Computed values

compound & space group & case & method & remark & result \\
\hline
ordered Mg$_{0.5}$Cd$_{0.5}$Al$_{0.5}$In$_{1.5}$S$_{4}$ & R3m, no. 160 & - & PET-OMAD-S (machine-learned potential) & - & S-wave velocity of the polycrystalline material 2.436 km s⁻¹; Debye temperature Θ$_{D}$ from the average sound velocity 292.6 K \\
MoSTe & P3m1, no. 156 & nanosheet, 1 ML & LDA & doubtful & ionization energy 6.1 eV \\
Hf$_{3}$TaC$_{4}$ (hafnium tantalum carbide) & R$\bar{3}$m, no. 166 & - & SCAN & - & density of states N(E) averaged over approximately E$_{F}$ ± 0.4 eV 0.192 states/eV per atom \\
W3Mo2 & Fmmm & (010) surface, 8.9 Å film & LDA & - & calculated electronic band gap 0.0 eV \\
TiH$_{2}$ (titanium hydride) & - & (111)-oriented slab, ca. 10 Å thick, outermost hydrogen exchanged for fluorine & PBE & - & vertical distance between the top and bottom atoms 10.22 Å; nearest-neighbour separation between a substitutional atom and the host film 2.164 Å \\
CaHfAg2Sn4 & P4/mmm & neutral Ca-on-Sn antisite, 32-atom cell & PBEsol & - & average nearest-neighbor outward relaxation at the defect site 0.035 Å; largest displacement magnitude among host-lattice atoms 0.231 Å \\
ordered Hf$_{0.5}$Ti$_{0.5}$MoC$_{2}$ & C2/m, no. 12 & - & PET-OMAD-S (machine-learned potential) & - & VRH shear modulus G 174.8 GPa; Young's modulus E in the Hill approximation 432.1 GPa; polycrystalline Poisson's ratio ν (Hill average) 0.236; polycrystalline longitudinal sound velocity 7.433 km s⁻¹; S-wave velocity of the polycrystalline material 4.368 km s⁻¹; Debye temperature Θ$_{D}$ from the average sound velocity 656.9 K \\
ordered Y$_{2}$Al$_{0.5}$Ga$_{0.5}$N$_{3}$ & R3, no. 146 & - & PET-OMat-S+D3(BJ) (machine-learned potential) & - & formation enthalpy -1.4 eV per atom \\
Cu$_{2}$MnNiAs$_{2}$ (copper manganese nickel arsenide) & P2$_{1}$/m, no. 11 & Sb$_{As}$ (9-fold site), 25% Sb doping & PBE & - & lattice parameter along the a axis 6.542 Å; b 3.651 Å; unit-cell parameter c 7.520 Å; average nearest-neighbor distance at the 9-coordinate dopant site 2.723 Å; change in cell volume per atom 2.719 % \\
IrCoGe$_{2}$ (iridium cobalt germanide) & P2$_{1}$, no. 4 & - & PBEsol & - & lowest zone-centre optic mode frequency (negative when imaginary) 70.34 cm^-1 \\
intermetallic FePtNi$_{2}$(11$\bar{2}$0) slab & P$\bar{6}$m2, no. 187 & 7.9 Å thick & SevenNet-l3i5 (machine-learned potential) & - & γ$_{surf}$ 2.0 J/m2 \\
Cu2NiSn & Pmmn & (100) surface, 4.3 Å film & PW91 & - & density of states N(E) averaged over approximately E$_{F}$ ± 0.2 eV 0.671 states/eV per atom \\
γ-MoC & P-6m2 & (11-20) surface, 10.2 Å film & r2SCAN & - & density of states N(E) averaged over approximately E$_{F}$ ± 0.2 eV 0.412 states/eV per atom \\
ordered Si$_{0.5}$Sn$_{0.5}$ & R3m, no. 160 & - & PW91 & - & density of states N(E) averaged over approximately E$_{F}$ ± 0.4 eV 0.120 states/eV per atom \\
ZnGa$_{2}$S$_{2}$Se$_{2}$ & Cmm2, no. 35 & neutral Va$_{Se}$, 28-atom supercell & LDA & - & average nearest-neighbor outward relaxation at the defect site -0.126 Å; largest displacement magnitude among host-lattice atoms 0.541 Å \\
Ge$_{3}$SeS$_{5}$ & C2, no. 5 & - & PBE & - & formation enthalpy -0.3 eV per atom \\
GaScO$_{3}$ (gallium scandium oxide) & R$\bar{3}$, no. 148 & - & PBEsol & - & C$_{44}$ 84.42 GPa; polycrystalline Poisson's ratio ν (Hill average) 0.320; polycrystalline longitudinal sound velocity 7.806 km s⁻¹; S-wave velocity of the polycrystalline material 4.013 km s⁻¹; Debye temperature Θ$_{D}$ from the average sound velocity 609.2 K \\
ordered Ba$_{0.5}$Sr$_{0.5}$Hf$_{0.5}$Ti$_{0.5}$O$_{3}$ & I$\bar{4}$, no. 82 & - & SCAN & doubtful: it includes the strain energy of another functional's geometry & enthalpy of mixing ΔH$_{mix}$ from the I$\bar{4}$2m end members BaSrHf$_{2}$O$_{6}$ and BaSrTi$_{2}$O$_{6}$ 3.31 meV/atom \\
ordered Na$_{0.75}$Li$_{1.25}$Se & P$\bar{4}$3m, no. 215 & - & r2SCAN+D3(BJ) & - & electron effective mass 0.29 m₀ \\
Ni3Al4 & C2/m & Pd substituting for Ni (next to 10 Al and 2 Ni), 16.7% Pd & r2SCAN & - & density of states N(E) averaged over approximately E$_{F}$ ± 0.4 eV 0.243 states/eV per atom \\
cuprostibite (Cu$_{2}$Sb) & - & (001)-oriented surface, 18.5 Å thick & PBE & - & γ$_{surf}$ 0.4 J/m2 \\
ordered CuIn$_{0.5}$Al$_{0.5}$O$_{2}$(11$\bar{2}$0) slab & R$\bar{3}$m, no. 166 & 6.1 Å thick & PBEsol & - & γ$_{surf}$ 0.9 J/m2 \\
ordered Ta$_{0.8}$Nb$_{0.2}$C & R$\bar{3}$m, no. 166 & - & PBE & - & formation enthalpy -0.6 eV per atom \\
ordered Sn$_{0.5}$Ge$_{0.5}$S$_{1.25}$Se$_{0.75}$ & - & nanosheet & HSE06 & doubtful: it includes the strain energy of another functional's geometry & alloy formation energy referenced to the corresponding Sn$_{4}$S$_{5}$Se$_{3}$ and Ge$_{4}$S$_{5}$Se$_{3}$ sheets 18.54 meV/atom \\